Computed values

La3BiSe2 (space group P-3m1), I substituting for Se, 1 in 8; r2SCAN+D4; N(E) within ~0.4 eV of EF 0.510 states/eV per atom
TaTiGe (space group #139), neutral vacant Ta site, 30-atom cell; r²SCAN; N(E) within ~0.4 eV of EF 0.644 states/eV per atom